Relaxed structures from a DFT study of Co on Al's site at the threading screw (c-type) dislocation in AlN (P63mc)

They can include metastable forms and reference structures, such as a clean host or a free molecule. Learned potentials proposed many of the starting structures, and made any amorphous part.

The defect in the dipole's cell (Al335CoN336, charge -2, net moment 2 μB), relaxed in r2SCAN:
672
Lattice="17.0646 -18.8737 2.4891 20.2065 18.8737 -2.4891 0 0 9.9566" pbc="T T T"
N 26.643 11.683 -1.41
N 17.379 11.67 -1.325
N 15.85 14.324 -1.31
N 20.459 11.691 -1.199
N 23.552 11.693 -1.228
N 18.912 14.404 -1.09
Al 14.23 9.894 -1.022
N 22.007 14.402 -1.039
Al 26.67 9.876 -0.869
Al 15.802 7.225 -0.822
Al 17.352 9.886 -0.762
Al 15.794 12.546 -0.822
N 20.454 17.109 -0.783
Al 25.12 7.182 -0.748
Al 23.561 9.884 -0.686
Al 25.116 12.576 -0.667
Al 17.351 4.505 -0.555
Al 18.903 7.19 -0.645
Al 22.012 7.186 -0.621
Al 20.453 9.888 -0.649
Al 18.895 12.588 -0.616
Al 22.004 12.584 -0.566
Al 20.46 4.494 -0.469
Al 23.58 4.483 -0.53
Al 17.33 15.28 -0.506
Al 20.445 15.279 -0.379
Al 18.909 1.809 -0.233
Al 22.026 1.801 -0.233
N 34.403 1.827 -0.238
N 4.913 4.508 -0.101
Al 1.798 0.885 0.101
Al 4.893 0.883 0.1
Al 35.961 0.884 0.15
N 31.276 1.902 0.052
N 7.978 4.614 0.102
Al 14.121 -0.921 0.203
Al 26.59 -0.944 0.22
N 9.332 2.074 0.179
N 32.852 4.543 0.224
Al 7.936 0.929 0.259
Al 32.796 0.922 0.276
N 9.597 7.205 0.403
Al 15.772 -3.577 0.498
Al 25.093 -3.59 0.499
Al 6.45 3.598 0.488
N 11.155 9.889 0.539
N 11.067 -4.498 0.609
N 11.156 4.503 0.593
N 29.799 -4.514 0.651
Al 29.689 -1.459 0.693
Al 11.062 1.501 0.677
N 29.719 4.507 0.684
Al 12.667 -3.526 0.83
Al 7.978 6.352 0.81
N 12.709 7.203 0.761
Al 26.609 -6.334 0.878
Al 28.087 -3.751 0.893
Al 31.331 3.541 0.917
Al 9.446 3.773 0.888
N 28.187 7.194 0.881
N 14.259 9.898 0.879
N 12.871 1.962 1.043
N 26.632 9.878 1.031
N 7.977 -4.486 1.065
N 31.525 -1.947 1.102
N 26.619 4.484 1.108
N 14.281 4.554 1.1
N 15.817 7.21 1.079
N 25.084 7.186 1.149
N 17.362 9.899 1.137
N 15.805 12.6 1.072
Al 11.131 -6.285 1.187
N 9.559 -1.739 1.233
N 28.192 1.726 1.216
Al 11.117 6.307 1.169
N 23.542 9.895 1.214
N 25.09 12.596 1.235
Al 9.572 -8.993 1.326
Al 29.743 -6.285 1.262
N 17.346 4.474 1.345
Al 29.779 6.272 1.285
N 18.902 7.183 1.255
N 21.995 7.184 1.28
Al 12.672 9.003 1.317
N 20.451 9.895 1.252
N 18.904 12.609 1.284
N 21.997 12.602 1.334
N 4.9 -4.476 1.356
N 20.443 4.473 1.433
N 23.542 4.475 1.373
N 17.345 15.317 1.387
Al 9.563 -3.621 1.522
N 6.427 -1.775 1.538
N 25.066 1.772 1.546
Al 28.212 3.584 1.542
Al 28.221 8.974 1.471
Al 14.217 11.699 1.472
N 20.446 15.305 1.52
Al 8.015 -6.303 1.56
Al 31.332 -3.648 1.624
N 34.413 -1.747 1.647
N 15.769 1.749 1.581
Al 12.704 3.684 1.562
Al 14.236 6.348 1.577
Al 26.666 6.281 1.634
Al 15.785 9.011 1.623
N 3.349 -1.769 1.68
N 18.88 1.768 1.668
N 21.986 1.768 1.669
Al 25.106 8.976 1.721
Al 26.65 11.648 1.673
Al 15.746 14.404 1.74
Al 17.336 6.299 1.815
Al 18.892 8.991 1.803
Al 22.001 8.987 1.837
Al 17.332 11.696 1.752
Al 23.551 11.681 1.849
Al 6.465 -3.611 1.926
Al 15.775 3.609 1.917
Al 25.118 3.597 1.947
Al 20.448 6.291 1.912
Al 23.558 6.287 1.857
Al 20.44 11.689 1.877
N 17.302 -0.929 1.992
N 20.421 -0.925 1.975
N 23.519 -0.934 1.995
N 1.797 0.926 2.002
N 4.899 0.931 2.006
N 35.953 0.934 2.047
Al 18.868 14.393 1.986
Al 21.991 14.381 2.037
Al 3.352 -3.601 2.086
N 14.096 -0.974 2.124
N 26.556 -0.955 2.092
N 7.943 0.942 2.124
Al 18.889 3.6 2.073
Al 22.003 3.596 2.082
Al 7.876 -0.885 2.235
Al 10.666 -0.716 2.211
Al 29.345 0.743 2.194
Al 14.139 0.948 2.19
Al 26.556 0.877 2.208
N 32.766 0.97 2.199
N 18.869 -14.372 2.341
N 18.872 -3.61 2.258
N 21.984 -3.615 2.268
Al 4.886 -0.911 2.347
Al 32.752 -0.945 2.261
Al 17.321 0.912 2.336
Al 23.544 0.906 2.339
Al 20.421 17.075 2.289
N 15.753 -14.364 2.437
N 20.429 -6.295 2.438
N 15.753 -3.615 2.393
N 25.096 -3.63 2.405
N 29.568 -0.981 2.439
Al 1.79 -0.908 2.389
Al 35.942 -0.906 2.39
Al 20.439 0.909 2.362
N 10.97 1 2.438
N 6.471 3.622 2.394
N 17.317 -11.682 2.523
N 20.426 -11.677 2.491
N 18.874 -8.987 2.524
N 17.32 -6.296 2.496
N 23.543 -6.306 2.528
N 23.521 -11.647 2.608
N 15.769 -8.994 2.64
N 21.98 -8.978 2.554
N 14.208 -11.661 2.702
N 25.098 -8.998 2.732
N 14.21 -6.334 2.698
N 12.638 -3.678 2.736
N 28.18 -3.718 2.746
Al 15.745 -1.766 2.731
Al 18.874 -1.779 2.663
Al 21.983 -1.781 2.671
Al 3.345 1.782 2.685
N 9.551 3.697 2.748
N 8.023 6.327 2.711
N 26.645 -6.333 2.777
Al 25.067 -1.785 2.777
Al 6.429 1.787 2.783
Al 34.373 1.763 2.801
N 31.292 3.691 2.821
Al 17.313 -15.294 2.887
Al 20.417 -15.294 2.864
N 12.644 -8.985 2.895
Al 20.434 -4.475 2.91
Al 18.873 -12.596 3.041
N 11.079 -11.669 3.005
Al 17.332 -4.476 2.969
Al 23.539 -4.481 2.987
Al 28.111 -1.857 3.034
Al 4.903 4.487 2.975
Al 14.208 -15.293 3.054
Al 15.772 -12.594 3.145
Al 21.968 -12.585 3.086
Al 20.427 -9.885 3.112
Al 18.884 -7.181 3.073
Al 21.979 -7.174 3.096
N 11.084 -6.298 3.088
Al 9.489 1.852 3.054
N 11.158 6.278 3.07
Al 17.333 -9.896 3.151
Al 23.515 -9.867 3.224
N 9.533 -8.985 3.225
Al 15.793 -7.201 3.2
N 29.78 -6.28 3.162
Al 14.244 -4.535 3.182
Al 7.974 4.526 3.233
N 29.735 6.303 3.185
N 12.71 8.971 3.218
Al 14.231 -9.886 3.335
Al 25.074 -7.194 3.273
Al 26.615 -4.514 3.264
Al 12.727 -1.955 3.321
Al 32.885 4.531 3.274
Al 12.674 -12.578 3.391
N 9.422 -3.723 3.391
Al 31.343 1.957 3.413
N 28.07 3.715 3.423
N 28.191 8.991 3.371
N 14.265 11.671 3.37
Al 26.634 -9.872 3.473
Al 12.679 -7.2 3.485
N 7.955 -6.328 3.46
N 31.298 -3.51 3.525
N 12.671 3.527 3.46
N 14.25 6.274 3.472
N 26.609 6.325 3.536
Al 9.565 7.198 3.474
N 15.809 8.976 3.521
Al 11.121 -9.897 3.631
Al 28.189 -7.178 3.575
N 25.081 8.993 3.622
Al 11.125 9.897 3.62
N 17.371 11.675 3.648
N 26.634 11.671 3.574
N 15.842 14.364 3.623
Al 11.101 -4.513 3.675
Al 29.7 -4.473 3.744
Al 11.074 4.501 3.69
Al 29.74 4.492 3.749
N 17.349 6.269 3.714
N 18.907 8.975 3.702
N 21.996 8.984 3.739
N 23.547 11.699 3.75
Al 9.565 -7.211 3.845
N 6.426 -3.576 3.836
N 10.961 -1.372 3.806
N 29.615 1.37 3.813
N 15.787 3.564 3.808
N 20.445 6.273 3.812
N 23.534 6.278 3.76
N 20.455 11.693 3.779
N 25.069 3.576 3.856
Al 12.664 7.196 3.851
N 18.906 14.403 3.888
N 22.007 14.406 3.939
N 3.336 -3.572 3.986
N 18.886 3.573 3.972
N 21.982 3.572 3.982
Al 28.217 7.192 3.952
Al 14.226 9.891 3.958
N 7.899 -0.869 4.082
N 14.131 0.868 4.105
N 26.552 0.861 4.061
Al 26.662 9.871 4.113
Al 15.791 12.574 4.136
Al 7.964 -4.596 4.181
Al 9.284 -2.055 4.215
N 4.875 -0.877 4.247
N 32.761 -0.849 4.173
N 17.311 0.878 4.229
N 23.518 0.874 4.239
Al 27.969 2.025 4.24
Al 14.202 4.493 4.154
Al 26.622 4.568 4.228
Al 15.778 7.195 4.156
Al 25.096 7.207 4.233
Al 17.341 9.885 4.212
N 20.461 17.11 4.19
N 1.785 -0.878 4.288
N 35.939 -0.87 4.283
N 20.427 0.88 4.261
Al 12.474 1.774 4.267
Al 18.889 7.188 4.33
Al 20.446 9.889 4.328
Al 23.553 9.893 4.293
Al 25.115 12.58 4.311
Al 4.894 -4.504 4.434
Al 31.096 -1.739 4.415
Al 17.319 4.495 4.42
Al 21.999 7.191 4.358
Al 18.891 12.587 4.361
Al 22.002 12.587 4.412
Al 20.44 4.495 4.509
Al 23.549 4.494 4.452
Al 17.328 15.284 4.468
N 15.808 -1.822 4.627
N 18.894 -1.81 4.562
N 22.002 -1.812 4.571
N 3.374 1.81 4.586
Al 15.715 1.805 4.602
Al 20.446 15.281 4.595
Al 6.425 -1.81 4.675
N 25.127 -1.818 4.675
Al 34.321 -1.784 4.676
N 6.512 1.809 4.685
Al 18.871 1.807 4.737
Al 25.09 1.793 4.672
N 34.429 1.831 4.699
N 17.313 -15.258 4.787
N 20.425 -15.261 4.765
N 20.444 -4.498 4.811
Al 3.334 -1.807 4.764
Al 21.99 1.803 4.751
N 18.878 -12.576 4.941
N 17.334 -4.504 4.869
N 23.566 -4.504 4.89
N 28.259 -1.923 4.865
N 9.691 1.857 4.911
N 4.936 4.499 4.878
N 14.195 -15.252 4.952
N 15.762 -12.571 5.045
N 21.986 -12.57 4.987
N 20.437 -9.882 5.013
N 18.886 -7.192 4.974
N 21.997 -7.187 4.997
N 17.331 -9.893 5.052
N 23.543 -9.875 5.124
N 15.79 -7.223 5.099
N 14.269 -4.611 5.078
Al 17.354 -0.881 5.064
Al 20.452 -0.884 5.053
Al 23.567 -0.884 5.082
Al 1.807 0.886 5.079
Al 4.926 0.881 5.089
Al 35.971 0.888 5.119
N 8.055 4.516 5.123
Al 17.3 -17.092 5.192
N 14.212 -9.872 5.234
N 25.111 -7.206 5.17
N 26.686 -4.533 5.157
N 12.915 -2.071 5.153
Al 14.311 -0.926 5.23
Al 26.761 -0.937 5.179
Al 8.121 0.923 5.189
N 32.887 4.605 5.171
N 12.653 -12.533 5.284
Al 18.897 -3.576 5.338
Al 22.004 -3.577 5.346
Al 32.91 0.933 5.317
N 31.497 2.053 5.252
Al 18.867 -14.395 5.419
N 26.668 -9.89 5.372
N 12.65 -7.201 5.388
N 9.61 7.195 5.372
Al 15.762 -14.398 5.515
N 11.091 -9.883 5.532
N 28.236 -7.209 5.473
Al 20.441 -6.273 5.517
Al 15.797 -3.594 5.46
Al 25.117 -3.575 5.493
Al 6.474 3.581 5.482
N 11.158 9.886 5.52
Al 17.329 -11.697 5.601
Al 20.425 -11.686 5.569
Al 18.885 -8.984 5.602
Al 21.98 -8.972 5.635
Al 17.345 -6.284 5.57
Al 23.546 -6.273 5.611
N 11.09 -4.499 5.574
N 29.811 -4.518 5.637
N 11.177 4.501 5.583
N 29.713 4.522 5.647
Al 23.513 -11.667 5.696
Al 15.797 -9.002 5.72
N 9.538 -7.197 5.746
Al 11.185 -1.498 5.655
N 12.705 7.191 5.748
Al 14.232 -11.676 5.777
Al 25.084 -8.981 5.812
Al 14.27 -6.347 5.791
Al 28.216 -3.514 5.845
Al 29.799 1.234 5.782
Al 9.577 3.531 5.809
Al 8.018 6.298 5.782
Al 26.647 -6.285 5.851
Al 12.802 -3.769 5.865
N 28.182 7.213 5.853
N 14.262 9.883 5.857
Al 12.677 -8.996 5.972
N 9.375 -1.959 6.027
N 28 1.916 6.048
Al 31.394 3.729 5.956
N 14.269 4.487 6.036
N 26.642 9.902 6.013
N 15.847 12.548 6.038
Al 11.119 -11.686 6.089
N 7.965 -4.55 6.085
N 26.617 4.537 6.131
N 15.811 7.189 6.052
N 25.081 7.206 6.133
N 17.37 9.875 6.111
Al 11.13 -6.302 6.152
Al 29.738 -6.274 6.249
N 12.686 1.742 6.203
Al 11.115 6.289 6.159
N 18.905 7.177 6.232
N 20.456 9.891 6.23
N 23.545 9.903 6.193
N 25.104 12.607 6.211
Al 9.573 -8.997 6.301
N 4.899 -4.47 6.334
N 31.417 -1.828 6.276
N 17.346 4.476 6.323
Al 29.771 6.293 6.255
N 21.997 7.183 6.259
Al 12.675 8.994 6.295
N 18.919 12.595 6.263
N 22.008 12.603 6.312
N 20.448 4.471 6.411
N 23.544 4.472 6.352
Al 14.236 11.684 6.44
N 17.389 15.299 6.378
Al 9.543 -3.679 6.545
N 15.818 1.777 6.506
Al 12.682 3.624 6.493
Al 14.231 6.305 6.531
Al 28.226 8.99 6.451
N 20.473 15.302 6.495
Al 8.01 -6.343 6.562
Al 31.317 -3.632 6.575
N 34.437 -1.755 6.577
N 6.476 -1.746 6.571
N 25.105 1.744 6.57
N 18.898 1.771 6.639
Al 28.207 3.627 6.595
Al 26.663 6.319 6.634
Al 15.787 8.994 6.596
N 3.364 -1.765 6.665
N 22.001 1.766 6.652
Al 25.111 8.994 6.703
Al 17.357 11.662 6.73
Al 26.674 11.682 6.651
Al 15.835 14.307 6.744
Al 17.338 6.297 6.792
Al 23.562 6.287 6.836
Al 18.9 8.981 6.781
Al 22.007 8.986 6.816
Al 23.564 11.688 6.827
Al 6.471 -3.606 6.905
Al 15.781 3.613 6.894
Al 25.126 3.589 6.924
Al 20.452 6.288 6.89
Al 20.455 11.683 6.856
N 17.348 -0.929 6.97
N 20.45 -0.925 6.954
N 23.566 -0.936 6.977
N 1.82 0.928 6.979
N 4.942 0.932 6.984
N 35.986 0.94 7.022
Al 18.895 3.601 7.048
Al 18.906 14.378 6.965
Al 22.014 14.379 7.015
N 17.322 -17.059 7.091
Al 3.356 -3.598 7.067
N 26.755 -0.98 7.084
N 14.305 -0.938 7.095
Co 30.296 -0.598 7.1
N 8.148 0.976 7.109
Al 22.01 3.594 7.063
N 18.889 -3.611 7.238
N 22.003 -3.616 7.246
Al 8.107 -0.945 7.177
Al 11.574 0.725 7.182
Al 14.367 0.889 7.205
Al 26.747 0.914 7.183
N 32.931 0.971 7.178
N 18.878 -14.374 7.32
Al 4.924 -0.909 7.329
Al 32.912 -0.875 7.264
Al 17.36 0.913 7.31
Al 20.457 0.909 7.341
Al 23.575 0.903 7.324
Al 20.472 17.07 7.272
N 15.761 -14.363 7.415
N 20.439 -6.298 7.417
N 15.777 -3.618 7.366
N 25.125 -3.624 7.387
N 11.28 -0.992 7.411
Al 1.804 -0.907 7.365
Al 35.963 -0.903 7.363
N 6.492 3.618 7.378
N 17.324 -11.681 7.501
N 20.436 -11.682 7.47
N 18.881 -8.989 7.503
N 21.991 -8.986 7.534
N 17.33 -6.299 7.472
N 23.555 -6.302 7.51
N 23.546 -11.676 7.592
N 15.776 -8.988 7.62
Al 18.903 -1.78 7.645
Al 22.014 -1.782 7.646
N 14.22 -11.643 7.677
N 25.107 -8.998 7.709
N 14.226 -6.321 7.691
N 26.671 -6.324 7.741
N 12.696 -3.692 7.724
N 28.267 -3.644 7.746
Al 25.154 -1.768 7.716
N 29.738 1.116 7.73
Al 3.37 1.782 7.659
Al 6.5 1.769 7.719
N 9.607 3.681 7.714
N 8.036 6.336 7.674
Al 20.43 -15.295 7.842
Al 15.818 -1.783 7.752
Al 34.44 1.791 7.821
N 31.332 3.716 7.816
Al 17.32 -15.294 7.865
N 12.647 -8.976 7.872
Al 17.347 -4.482 7.944
Al 20.448 -4.477 7.888
Al 14.212 -15.283 8.024
Al 18.88 -12.597 8.02
N 11.086 -11.656 7.991
Al 23.559 -4.473 7.968
Al 12.757 -1.847 8.027
Al 4.914 4.479 7.956
Al 15.777 -12.59 8.121
Al 21.98 -12.593 8.067
Al 17.338 -9.895 8.131
Al 20.434 -9.888 8.09
Al 18.891 -7.183 8.052
Al 21.99 -7.177 8.074
N 11.089 -6.273 8.054
N 11.162 6.299 8.061
Al 23.53 -9.882 8.2
N 9.537 -8.966 8.203
Al 15.803 -7.198 8.187
Al 25.092 -7.187 8.241
N 29.788 -6.294 8.151
Al 14.274 -4.52 8.209
Al 26.666 -4.495 8.196
Al 28.314 -1.849 8.244
Al 31.339 1.849 8.15
Al 8.001 4.539 8.162
N 29.738 6.294 8.155
N 12.713 8.983 8.195
Al 14.238 -9.874 8.315
Al 9.517 1.958 8.302
Al 32.907 4.523 8.289
N 14.27 11.669 8.34
Al 12.697 -12.541 8.377
Al 26.638 -9.882 8.449
N 31.455 -3.704 8.447
N 9.575 -3.522 8.444
N 12.822 3.726 8.363
N 14.29 6.329 8.432
N 28.194 8.984 8.351
Al 12.683 -7.19 8.459
N 7.996 -6.27 8.457
N 28.208 3.544 8.49
N 26.643 6.279 8.528
Al 9.567 7.202 8.457
N 15.821 8.993 8.497
Al 11.123 -9.883 8.612
Al 28.195 -7.18 8.558
Al 11.144 4.515 8.649
N 25.094 8.982 8.601
Al 11.124 9.893 8.598
Al 11.173 -4.495 8.671
Al 29.782 -4.48 8.715
Al 29.804 4.488 8.745
N 17.362 6.278 8.695
N 23.548 6.269 8.736
N 18.915 8.974 8.682
N 22.003 8.981 8.717
Al 9.583 -7.19 8.836
N 6.459 -3.561 8.796
N 11.282 1.377 8.781
N 15.819 3.578 8.804
N 25.099 3.559 8.816
N 20.456 6.272 8.791
Al 12.68 7.211 8.817
N 29.962 -1.236 8.867
N 18.908 3.574 8.948
Al 28.23 7.182 8.939
N 3.36 -3.571 8.966
N 22.003 3.571 8.962
Al 8.045 -4.489 9.139
N 8.116 -0.865 9.092
N 33.018 -0.841 9.124
N 26.733 0.843 9.095
N 14.343 0.872 9.052
Al 31.577 -1.974 9.228
N 4.936 -0.875 9.222
N 17.367 0.879 9.21
N 20.455 0.88 9.24
N 23.567 0.872 9.217
Al 28.485 1.685 9.171
Al 12.96 2.058 9.188
Al 26.696 4.472 9.179
Al 14.282 4.598 9.152
Al 9.773 -1.771 9.255
N 1.824 -0.878 9.264
N 36.014 -0.871 9.263
Al 4.928 -4.493 9.409
N 18.866 -1.808 9.545
N 21.977 -1.815 9.545
Al 6.532 -1.803 9.59
N 25.059 -1.837 9.609
N 3.353 1.813 9.559
N 6.438 1.825 9.615
Al 15.819 1.812 9.642
Al 25.187 1.785 9.598
N 20.438 -15.261 9.742
Al 3.379 -1.805 9.734
N 15.73 -1.806 9.654
Al 34.45 -1.799 9.705
N 17.325 -15.256 9.766
N 17.309 -4.496 9.847
N 20.429 -4.497 9.789
N 14.216 -15.239 9.926
N 18.879 -12.573 9.92
N 23.543 -4.511 9.868
N 12.55 -1.853 9.885
N 15.767 -12.562 10.021
N 21.989 -12.576 9.967
N 17.324 -9.882 10.031
N 20.433 -9.883 9.991
N 18.875 -7.188 9.953
N 21.986 -7.19 9.974
Al 20.434 -0.884 10.03
Al 23.535 -0.888 10.047
N 23.537 -9.882 10.097
N 15.766 -7.192 10.084
N 25.089 -7.231 10.14
N 26.612 -4.621 10.089
N 14.19 -4.511 10.1
N 27.974 -2.088 10.097
Al 17.317 -0.878 10.053
Al 17.324 -17.089 10.172
N 14.21 -9.866 10.213
N 12.665 -12.535 10.274
Al 18.881 -3.575 10.315
Al 21.989 -3.578 10.323
Al 18.877 -14.393 10.397
N 26.666 -9.89 10.351
N 12.637 -7.191 10.357
Al 15.775 -14.386 10.491
Al 20.427 -11.687 10.546
N 11.091 -9.88 10.51
N 28.226 -7.21 10.46
Al 20.433 -6.273 10.494
Al 17.331 -11.689 10.579
Al 18.881 -8.98 10.58
Al 21.976 -8.974 10.61
Al 17.333 -6.275 10.553
Al 23.534 -6.281 10.583
Al 23.517 -11.671 10.665
Al 15.787 -8.983 10.699
N 9.541 -7.19 10.733
Al 14.238 -11.67 10.761
Al 25.073 -8.995 10.788
Al 14.229 -6.293 10.763
Al 12.675 -8.986 10.95
Al 11.123 -11.686 11.062
N 17.312 -17.058 12.073
